gaseous AsCl2(OiPr), name: dichloro(isopropoxy)arsine; G0W0@ωB97X-D3(BJ)//ωB97X-D3(BJ) (remark: not checked against measurements); binding energy of occupied level 16, counted from the highest, with levels of like energy grouped 20.5 eV; binding energy of occupied level 17, counted from the highest, with levels of like energy grouped 22.8 eV; binding energy of occupied level 18, counted from the highest, with levels of like energy grouped 24.8 eV; binding energy of occupied level 19, counted from the highest, with levels of like energy grouped 25.0 eV; binding energy of occupied level 20, counted from the highest, with levels of like energy grouped 26.0 eV; binding energy of occupied level 21, counted from the highest, with levels of like energy grouped 31.6 eV
Ir(C₂H₄)* dissociation into Ir* and C₂H₄* on N-precovered Ir(111) (5.8 N/nm²), cell cross-section 1.03 nm^2; rev-vdW-DF2 (remark: this method missed its lab check on clean surfaces' barriers; the surface itself rearranges; only an estimate, as no saddle converged); activation barrier relative to the adsorbed reactant 2.08 eV; E_a of the reverse step, with the products adsorbed apart as the reference 1.54 eV
Si-doped AlAs (F-43m, 6.8×10²⁰ cm⁻³, 3.12% of As sites substituted), regular array of uncharged dopant atoms, r2SCAN-optimized cell of the undoped host, site point group -43m; r2SCAN meta-GGA (remark: not checked against measurements); mean nearest-neighbour distance of silicon 2.425 Å; displacement of the Si atom from its ideal lattice site 0.00 Å; average nearest-neighbor distance of the replaced atom in the undoped crystal 2.459 Å
cubic molybdenum (Im3̄m, No. 229), interstitial C paired with interstitial O, supercell of 108 sites, pair distance 3.81 Å, 1 shared host neighbour, C with 6 and O with 4 neighbouring Mo; r2SCAN meta-GGA (remark: not checked against measurements; the interaction reaches far, so further shells and periodic images may matter); pair binding energy (positive when binding is favorable) 0.318 eV
orthorhombic titanium disilicide (Fddd, No. 70), C54-type, b < a < c, compressive loading in the [100] direction, all other stress components zero; r2SCAN meta-GGA; strain energy at 0.8% compressive strain 0.9 meV/atom; strain energy at 2% compressive strain 6.0 meV/atom; strain energy at 4% compressive strain 25.5 meV/atom; strain energy at 6% compressive strain 61.1 meV/atom; strain energy at 8% compressive strain 115.2 meV/atom; strain energy at 10% compressive strain 190.4 meV/atom
low-cristobalite SiO₂(101) covered with OCH₃ at an areal density of 4.9 nm⁻², surface C atom (bonded to 3 H, and to C of the adsorbate; 1.6 Å above the adsorbate-free surface's top heavy atom) beside reacted AlMe3 (split into C2H6Al (on O) and C2H6 (with CH3 from the slab, with no bond to the surface)), surface coverage 0.61 nm⁻²; r²SCAN ΔSCF on r²SCAN+rVV10 geometries (remark: its lab check passed, but had no case like this; other products may be lower); C 1s BE (vs. E_vac of the adsorbate-free surface, one-point calibration to experiment) 289.44 eV
rs-Al₀.₇₅Sc₀.₂₅N with 2.08 cation% Mg and 2.08 cation% Zr, σ = 0, single SQS configuration, Al₃₄Sc₁₂ZrMgN₄₈; r²SCAN+rVV10; effective CN of Al 5.9; mean Al bond length 2.062 Å; effective CN of Sc 5.9; mean Sc bond length 2.156 Å; effective CN of Mg 5.8; mean Mg bond length 2.141 Å
a-Si₂N₂O with 1.7 NH₂/nm², 3.4 OH/nm² and 3.4 NH/nm², C atom (bonded to H, O and C, and to N of the surface) of intact adsorbed butanal, surface coverage 0.85 nm⁻²; HSE06 ΔSCF on r²SCAN+rVV10 geometries (remark: its lab check passed, but had no case like this; one small patch, and a learned potential made the glass; the surface is metastable, as it has a lower form); C 1s BE (vs. E_vac of the adsorbate-free surface, one-point calibration to experiment) 292.57 eV
gas-phase dissociation Nb(tBu)F4⁺ → NbF4⁺ + tBu; ωB97M-V//ωB97X-D3(BJ) (remark: not checked against measurements; the ion is at best metastable); ΔE of dissociation at 0 K 1.51 eV
c-boron phosphide, boron monovacancy (V_B), q = -3; HSE06 (partly with r²SCAN force constants) + T-matrix (remark: not checked against measurements; from a small supercell, whose images affect the defect strongly; a lower structure may have been missed; this charge state may not be the stable one); frequency of the lowest phonon-scattering resonance, sharp or broad, determined from scattering phase shifts 7.0 THz
low-density a-SiO₂ with one extra Mo atom, total charge +1, sample mean over the set of cells; HSE06 on r²SCAN geometries (remark: not checked against measurements; the glass is a bond-switching model); ΔE‡ for 10 Å migration from the lowest-energy site 0.66 eV
a-InGaZnO₄ model prepared by cooling at 270 K/ps, O atom (bonded to 1 In, 1 Ga and 2 Zn; 3.42 Å from the defect) at interstitial H (charge +1; as a hydroxyl; nearest metals Zn at 2.3 Å, Zn at 2.5 Å, Ga at 2.7 Å, Ga at 3.0 Å and In at 3.0 Å); r2SCAN meta-GGA (remark: not checked against measurements; a learned potential made the glass; without the cell's charged background, about 0.2 eV higher per unit of positive charge; with the core hole its sign may differ); initial-state O 1s core-level binding energy shift relative to the O average in the defect-free film 0.18 eV; initial-state contribution to the O 1s binding energy shift, referenced to the same atom with no defect present 0.15 eV
cubic Y2O3 (Ia-3), Al on Y's site next to Ge on Y's site, charge +1, C1 symmetry, local vibrational mode: the only one found about its light atoms, mostly of atoms other than the defect's Al; RPBE at r²SCAN's lattice (remark: its lab check passed, but had no case like this; may lie within the host's longitudinal optical band); harmonic vibrational frequency 614 cm-1
monoclinic zirconia (P2₁/c, No. 14), (La_Zr–Ta_Zr) defect complex, charge -1, spin 1/2, about C1 symmetry, nucleus: Zr with 7 O at 2.02 to 2.29 Å, 3.96 Å from the atom with the most spin; HSE06 hybrid DFT; net unpaired spin inside the atomic Voronoi polyhedron 0.024 electrons; PAW-sphere s spin population of the atom 0.002 electrons; d contribution to the site's PAW-sphere spin magnetisation 0.018 electrons
aqueous [Ce(HPO4)(H2PO4)(H2O)4], distorted pentagonal bipyramidal, doublet, ligand bound by 3 phosphoryl O, protonated at phosphoryl O ×3; ligand, in any protonation state: phosphate; B3LYP-D4/C-PCM with no outer waters; highest vibrational wavenumber in the harmonic approximation 3836 cm-1
otherwise H-passivated Ge(110) surface, reaction GeCl3* + H* → GeCl2* + HCl(g) (elimination from an adsorbed fragment; the group's Cl leaves with the other site's H) at two bonded surface atoms (Ge-GeCl3 and Ge-H), periodic surface cell, 1.36 nm²; transition-state theory on RPBE//r²SCAN+rVV10 (remark: not checked against measurements); log10 of the rate constant in s⁻¹ at 300 °C 0.3; log10 of the rate constant in s⁻¹ at 400 °C 2.3; log10 of the rate constant in s⁻¹ at 500 °C 3.7
clean GaAs(110) (ε_∥ = +1.5%), reaction PH3(g) → PH2* + H* (dissociative adsorption; PH2 goes to the Ga atom and H to the As atom) at two bonded surface atoms (bare Ga and bare As), periodic surface cell, 1.39 nm²; RPBE//r²SCAN+rVV10 (remark: not checked against measurements); adsorption energy before reaction (negative if bound) -0.20 eV; energy of reaction, from isolated reactants to product -0.01 eV
one germanium atom incorporated on the silicon sublattice of TiSi at 5.0 Å below the Si/Ti-terminated (210) face, setting with a > c > b; rev-vdW-DF2; Δz of Ge from the topmost clean-surface atoms (positive outward) -4.97 Å; Ge displacement from the ideal lattice site 0.05 Å; closest germanium–silicon contact distance 2.45 Å; closest germanium–titanium contact distance 2.56 Å; QTAIM charge of Ge -1.15 e; maximum displacement of the host atoms 0.05 Å
Sb_6 on hydroxylated monoclinic HfO₂(1̄11) (2.3 terminal, 2.3 bridging OH per nm²), no chemical reaction with the support; r²SCAN+rVV10 (remark: this method missed its lab check); relative energy of the upright or heaped isomer with respect to the flat-lying isomer -1.60 eV
α-gallium nitride, (In_Ga–V_N) defect complex, charge 0, spin 1/2, about Cs symmetry, nucleus: Ga with 3 N at 1.95 Å, with the most spin; DD-PBE0 on HSE06 geometries (remark: the isotropic part lacks core polarization); gallium-69 contact hyperfine constant 1220 MHz; anisotropic part (A∥ − a_iso)/2 of the ⁶⁹Ga hyperfine interaction 55.4 MHz
3-layer stack of α-In2Se3-type Ga2Se3 (fourfold side down) in AbBcA BaAcB AbBcA stacking, stacking listed bottom to top, anions in uppercase; rev-vdW-DF2 with spin-orbit coupling (remark: not checked against measurements; rough, as the gap is nearly or fully closed); layer 2 contribution to the CBM (layers counted from the bottom) 0.00 %; layer 3 contribution to the CBM (layers counted from the bottom) 96 %
bare Rh(111) surface, surface Rh atom (bonded to 9 Rh, and to O of the adsorbate; 0.1 Å above the adsorbate-free surface's top heavy atom) beside intact adsorbed tBuOH, surface coverage 1.01 nm⁻²; r²SCAN on r²SCAN+rVV10 geometries; ground-state q_Bader(Rh) 0.11 e; Bader charge of Rh with the core hole (hole charge included) -0.01 e
GaAlAs2 (P-4m2) with Mg on 6.25% of the Ga sites (6.8×10²⁰ cm⁻³), ordered alloy, periodic array of neutral dopants, at the undoped r2SCAN lattice, no spin-orbit coupling; r2SCAN meta-GGA (remark: the same calculation in HSE06 missed its lab check); calculated band-gap change ΔE_g for jellium hole doping of the pure host to the same carrier concentration 0.013 eV; optical band gap widening (undoped host, same hole concentration, jellium background) 0.275 eV; m*_opt (undoped host + jellium, same hole concentration) 0.486 m_0; bare plasma frequency ω_p of the pristine host at equal hole density in a uniform neutralising background 1.39 eV
reactant complex (RC) for the ligand-exchange reaction SiH₃N(CH₃)₂ + TiCl₄ → SiH₂ClN(CH₃)₂ + TiHCl₃ in the gas phase, multiplicity = 1; ωB97X-D3(BJ); separation of the titanium and hydrogen atoms between which the reaction forms a bond 3.38 Å; Ti-H MBO (bond formed on reaction) 0.00
Ca-Si co-doped wurtzite GaN with 16.7% Ca and 16.7% Si on the cation sites, (0001) film, 0% epitaxial strain, one Ga₃₂Ca₈Si₈N₄₈ SQS supercell; r2SCAN meta-GGA (remark: not checked against measurements); cell length a 3.241 Å; c-axis lattice constant 5.217 Å
cubic titanium carbide (Fm3̄m, No. 225), Ca_Ti, chemical-potential range limited by precipitation of the pure elements or by vacancies forming spontaneously, without other compounds as competing phases; RPBE on r²SCAN geometries (remark: not checked against measurements); defect formation energy of dissolved Ca, Ti-rich chemical potentials, bulk Ca reference 4.24 eV; defect formation energy of dissolved Ca, C-rich chemical potentials, bulk Ca reference 3.74 eV
VN (P-6m2), Pt on N's site, rich limits set by the pure elements or spontaneous vacancies, ignoring other compounds; optB86b-vdW on r²SCAN geometries (remark: not checked against measurements; may not be converged with the cell's size); defect formation energy of dissolved Pt, V-rich chemical potentials, bulk Pt reference 7.16 eV; defect formation energy of dissolved Pt, N-rich chemical potentials, bulk Pt reference 9.89 eV
Pt(111), with a quarter layer of O in fcc hollows (2×2), O atom (in C9H9O3Ru; bonded to C; O-C 1.14 Å) of the adsorbed product of the step Ru(dmbd)(CO)3 → C9H9O3Ru* + H* (Ru(dmbd)(CO)3 dissociates at a C-H bond of one of the diene's methyls; dmbd = 2,3-dimethylbutadiene), coverage 0.94 per nm²; RPBE ΔSCF on r²SCAN+rVV10 geometries (remark: not checked against measurements; the program warned about the relaxation's electronic state; the product may have lower forms); ΔBE(O 1s) vs. O bonded to C in Ru(dmbd)(CO)₃(g) (adsorbate-free surface work function added) -0.83 eV
pristine Al(111), band of the rock of CH3 bonded to N (the 2nd highest in wavenumber of 3 such; one mode per cell) at the reacting site before the step SiMe3* → SiMe2* + Me* (earlier: SiMe3(NMe2) dissociates at its bond to NMe2), supercell cross-section 1.1 nm²; r²SCAN+rVV10 (remark: not checked against measurements); I_IR per cell (E ⊥ surface) 0.3 km/mol
clean Si(100) p(2×2) with buckled dimers, reaction SiH2I2 → SiH2I* + I* (dissociative adsorption), slab area 1.18 nm² per cell; RPBE//r²SCAN+rVV10 (remark: not checked against measurements); reactant adsorption energy (negative if bound) 0.02 eV; reaction energy ΔE_r with respect to the isolated reactants -1.89 eV
Ba/Ta co-substituted HfO₂ (monoclinic, P21/c) with cation fractions of 3.12% and 6.25%, respectively, σ = 0, single SQS configuration, Hf₂₉Ta₂BaO₆₄; GGA-PBEsol (remark: not checked against measurements); relative energy (polar Pca2_1 phase = 0) -51.4 meV per formula unit
wurtzite aluminum nitride (P6₃mc, No. 186), (Ge_Al–Zn_Al) defect complex, charge -1, spin 1/2, about C1 symmetry, nucleus: Al with 4 N at 1.89 to 1.90 Å, 5.21 Å from the atom with the most spin; PBEsol on HSE06 geometries (remark: this charge is never the stable one; the isotropic part lacks core polarization); a_iso(²⁷Al) 16.6 MHz; ²⁷Al anisotropic hyperfine constant b (A∥ = a + 2b) 0.34 MHz